First-principles data

When AgAlBNaS4 (C2) is calculated with DFT (PBEsol), the average distance between Na and its 4 nearest neighbours is 2.598 angstrom.